[r2SCAN+rVV10] CaBe2Ge2-type Pt₂LaGe₂(111) surface: γ_surf = 1.42 J m-2